Simulation summary

Q: What does r2SCAN+rVV10 with HSE06 band edges give for F-43m ZnSe(110) on Fm-3m Li2S(110)?
A: The valence band discontinuity ΔEv (positive if higher in ZnSe) is 1.21 eV and the conduction band discontinuity ΔEc (positive if higher in ZnSe) is -0.769 eV.

Task: estimate the r2SCAN+rVV10 with HSE06 band edges result for hexagonal MgTe(11-20)/t-ZrO₂(001).
Answer: valence band discontinuity ΔEv (positive if higher in MgTe) 3.01 eV and conduction band discontinuity ΔEc (positive if higher in MgTe) 0.427 eV

Task: estimate the r2SCAN+rVV10 with HSE06 band edges result for tetragonal Cu₂HgSiTe₄(001)/monoclinic GaTe(20-1).
Answer: valence band discontinuity ΔEv (positive if higher in Cu₂HgSiTe₄) 0.659 eV and conduction band discontinuity ΔEc (positive if higher in Cu₂HgSiTe₄) -0.298 eV

Task: estimate the r2SCAN+rVV10 with HSE06 band edges result for tetragonal AlInP₂(100) [zincblende (110)]/tetragonal Cs₂HgO₂(101), coincidence cell 4.
Answer: valence band discontinuity ΔEv (positive if higher in AlInP₂) 0.0966 eV and conduction band discontinuity ΔEc (positive if higher in AlInP₂) -1.12 eV

Q: What does r2SCAN+rVV10 with HSE06 band edges give for Fm-3m Na2Se(111) on F-43m GaAs(111)B, fit 2?
A: The valence band discontinuity ΔEv (positive if higher in Na₂Se) is -1.12 eV and the conduction band discontinuity ΔEc (positive if higher in Na₂Se) is 0.518 eV.

Q: What does r2SCAN+rVV10 with HSE06 band edges give for tetragonal PbTiO₃(100)/cubic MgAl₂O₄(100)?
A: The valence band discontinuity ΔEv (positive if higher in PbTiO₃) is 1.89 eV and the conduction band discontinuity ΔEc (positive if higher in PbTiO₃) is -2.52 eV.

Q: What does r2SCAN+rVV10 with HSE06 band edges give for R-3m NaScO2(0001) on P31c Si3N4(10-10)?
A: The valence band discontinuity ΔEv (positive if higher in NaScO₂) is -0.729 eV and the conduction band discontinuity ΔEc (positive if higher in NaScO₂) is -1.09 eV.

Q: What does r2SCAN+rVV10 with HSE06 band edges give for Aea2 Si2CN4(100) on P3221 SiO2(10-11), fit 2?
A: The valence band discontinuity ΔEv (positive if higher in Si₂CN₄) is 1.99 eV and the conduction band discontinuity ΔEc (positive if higher in Si₂CN₄) is -0.105 eV.

Q: What does r2SCAN+rVV10 with HSE06 band edges give for rhombohedral InSe(0001)/tetragonal Ba₃In₂O₆(001)?
A: The valence band discontinuity ΔEv (positive if higher in InSe) is -0.321 eV and the conduction band discontinuity ΔEc (positive if higher in InSe) is -1.31 eV.

Task: estimate the r2SCAN+rVV10 with HSE06 band edges result for trigonal CaMg₂Bi₂(0001)/rhombohedral ZnPtF₆(01-12).
Answer: valence band discontinuity ΔEv (positive if higher in CaMg₂Bi₂) 3.88 eV and conduction band discontinuity ΔEc (positive if higher in CaMg₂Bi₂) 0.183 eV

Q: What does r2SCAN+rVV10 with HSE06 band edges give for rhombohedral LiTaO₃(11-20)/bixbyite Gd₂O₃(110) (remark: 4f levels left out)?
A: The valence band discontinuity ΔEv (positive if higher in LiTaO₃) is -0.738 eV and the conduction band discontinuity ΔEc (positive if higher in LiTaO₃) is -0.886 eV.

Task: estimate the r2SCAN+rVV10 with HSE06 band edges result for orthorhombic Rb₂Se₃(110)/tetragonal Ag₂BaGeS₄(100).
Answer: valence band discontinuity ΔEv (positive if higher in Rb₂Se₃) -0.240 eV and conduction band discontinuity ΔEc (positive if higher in Rb₂Se₃) -0.323 eV